Simulation summary

the Ti-W-Ru compound Ti₃WRu₂ (space group P4/mmm) was studied in PBEsol, where its formation energy per atom equals -0.50 eV per atom.